Formula, Symmetry, Case, Method, Remark, Highest phonon wavenumber at q = 0 (without LO–TO splitting) [1/cm]
tetragonal LaFeGe₃, I4mm, "-2.25% (001) biaxial strain, out-of-plane dimension fixed", hybrid DFT (HSE06), without LO-TO splitting, 334
tetragonal TaIrRhIn, I-4m2, -, hybrid DFT (HSE06), without LO-TO splitting, 202